formula & symmetry & system & theory & remark & result \\
\hline
Ca$_{3}$CuIn$_{3}$Si$_{2}$ & P$\bar{6}$2m & (10$\bar{1}$0) facet, 18.7 Å thin film & LDA & - & electronic density of states near the Fermi level (within about 0.2 eV) 0.349 states/eV per atom \\
Ta3GeSi5 & C2 & (001) surface, 6.6 Å film & rev-vdW-DF2 & - & electronic density of states near the Fermi level (within about 0.2 eV) 0.689 states/eV per atom \\
V$_{5}$Ge & Cmmm & (100) facet, 4.1 Å thin film & SG4 & - & electronic density of states near the Fermi level (within about 0.2 eV) 1.266 states/eV per atom \\
Mg$_{3}$Pd$_{2}$Ag$_{3}$ & P$\bar{6}$2m & (10$\bar{1}$0) facet, 6.3 Å thin film & HSE06 & doubtful & electronic density of states near the Fermi level (within about 0.2 eV) 0.348 states/eV per atom \\
Au$_{2}$Sn & I4/mmm & (101) facet, 13.6 Å thin film & PBEsol & - & electronic density of states near the Fermi level (within about 0.2 eV) 0.324 states/eV per atom \\
SrRuZnP & P4/nmm & (101) facet, 11.1 Å thin film & PBEsol & - & electronic density of states near the Fermi level (within about 0.2 eV) 0.497 states/eV per atom \\
Au$_{3}$Ag$_{2}$CuIn$_{2}$ & Cm & - & PBEsol & - & electronic density of states near the Fermi level (within about 0.2 eV) 0.284 states/eV per atom \\
TaAu$_{2}$Cu & P4mm & - & PBEsol & - & electronic density of states near the Fermi level (within about 0.2 eV) 0.609 states/eV per atom; mean Fermi velocity ⟨v$_{F}$⟩ 4.792 10⁵ m/s; modulus of rigidity (Hill average) 47.62 GPa; Young's modulus (Voigt–Reuss–Hill average) 131.7 GPa; elastic tensor component C$_{11}$ 248.4 GPa; elastic tensor component C$_{12}$ 150.3 GPa \\
Sc$_{2}$IrCo & Fm$\bar{3}$m & (110) facet, 11.1 Å thin film & optB88-vdW & - & electronic density of states near the Fermi level (within about 0.2 eV) 0.813 states/eV per atom; spin polarization around the Fermi energy -17.44 %; highest spin moment of any atom 0.545 μB \\
NbTi$_{2}$Sn$_{2}$S$_{10}$ & C2/m & two-dimensional (2D) nanosheet, 1-layer & MVS & - & electronic density of states near the Fermi level (within about 0.2 eV) 0.187 states/eV per atom \\
Ta$_{6}$V$_{7}$ & R$\bar{3}$m & (10$\bar{1}$1) facet, 8.5 Å thin film & PBEsol & - & electronic density of states near the Fermi level (within about 0.2 eV) 1.277 states/eV per atom \\
Au$_{4}$Si & C222$_{1}$ & - & LDA & - & electronic density of states near the Fermi level (within about 0.2 eV) 0.100 states/eV per atom \\
ScV2 & I4/mmm & (110) surface, 6.7 Å film & HSE06 & - & electronic density of states near the Fermi level (within about 0.2 eV) 0.676 states/eV per atom \\
Ba$_{3}$Ag$_{2}$Sn$_{2}$ & C2/m & (010) facet, 9.9 Å thin film & HSE06 & - & electronic density of states near the Fermi level (within about 0.2 eV) 0.478 states/eV per atom \\
TaCu5 & - & (101) film, about 10 Å thick ({301} on the underlying tetragonal axes) & PBEsol & - & electronic density of states near the Fermi level (within about 0.2 eV) 0.456 states/eV per atom \\
BaNi$_{3}$ & R$\bar{3}$m & - & LDA & - & electronic density of states near the Fermi level (within about 0.2 eV) 1.088 states/eV per atom; mean Fermi velocity ⟨v$_{F}$⟩ 2.364 10⁵ m/s \\
PtPd$_{8}$Sn$_{2}$ & - & (001) slab, thickness: approx. 12 Å, indexing: ordered cell & AM05 & - & electronic density of states near the Fermi level (within about 0.2 eV) 0.607 states/eV per atom \\
FePdSb$_{4}$ & P2$_{1}$/c & (001) facet, 6.4 Å thin film & PBEsol & - & electronic density of states near the Fermi level (within about 0.2 eV) 0.629 states/eV per atom; spin polarization around the Fermi energy -16.62 %; highest spin moment of any atom 1.194 μB \\
Pd$_{2}$Zn$_{3}$Al$_{2}$ & C2/m & (100) facet, 8.7 Å thin film & TASK & - & electronic density of states near the Fermi level (within about 0.2 eV) 0.331 states/eV per atom \\
MgAg$_{2}$In & Fm$\bar{3}$m & - & r2SCAN & - & electronic density of states near the Fermi level (within about 0.2 eV) 0.198 states/eV per atom; mean Fermi velocity ⟨v$_{F}$⟩ 14.64 10⁵ m/s \\
Ti$_{2}$Ru & Cmcm & - & r2SCAN & - & electronic density of states near the Fermi level (within about 0.2 eV) 0.728 states/eV per atom \\
ordered Zr$_{0.5}$Ti$_{0.5}$B$_{2}$ & P6/mmm & - & HSE06 & - & electronic density of states near the Fermi level (within about 0.2 eV) 0.108 states/eV per atom \\
LaAuGaAl$_{2}$ & Imm2 & (100) facet, 6.5 Å thin film & SCAN+rVV10 & doubtful & electronic density of states near the Fermi level (within about 0.2 eV) 0.457 states/eV per atom \\
SrMgAgSn$_{2}$ & I$\bar{4}$m2 & (100) facet, 9.2 Å thin film & PBEsol & doubtful & electronic density of states near the Fermi level (within about 0.2 eV) 0.388 states/eV per atom \\
CaPtAl$_{2}$ & R3m & (11$\bar{2}$0) facet, 8.6 Å thin film & HSE06 & - & electronic density of states near the Fermi level (within about 0.2 eV) 0.380 states/eV per atom \\
NiIn$_{2}$ & Fddd & (100) facet, 7.9 Å thin film & PBEsol & - & electronic density of states near the Fermi level (within about 0.2 eV) 0.514 states/eV per atom \\
Nb$_{3}$V$_{4}$Sn$_{2}$ & P$\bar{3}$m1 & (11$\bar{2}$0) facet, 4.5 Å thin film & PBEsol & - & electronic density of states near the Fermi level (within about 0.2 eV) 1.231 states/eV per atom \\
NbGe & P2$_{1}$3 & (001) facet, 10.2 Å thin film & r2SCAN+SOC & - & electronic density of states near the Fermi level (within about 0.2 eV) 0.438 states/eV per atom \\
CaZr$_{4}$Zn$_{5}$ & P4/mmm & - & HSE06 & - & electronic density of states near the Fermi level (within about 0.2 eV) 0.250 states/eV per atom \\
PtAg$_{8}$ & I4/mmm & - & r2SCAN+SOC & - & electronic density of states near the Fermi level (within about 0.2 eV) 0.248 states/eV per atom \\
RhAg$_{8}$ & I4/mmm & - & vdW-DF-C09 & - & electronic density of states near the Fermi level (within about 0.2 eV) 0.402 states/eV per atom \\
Sr$_{2}$Ga$_{2}$Ge & C2/m & - & HSE06 & - & electronic density of states near the Fermi level (within about 0.2 eV) 0.246 states/eV per atom \\